PET-OMAD-S (machine-learned potential) predicts that AgGeSb (space group F-43m) has a formation energy from the elements of 0.19 eV per atom.

RPA@r2SCAN predicts that KInS$_2$ (space group P3m1) has a formation energy from the elements of -1.07 eV per atom.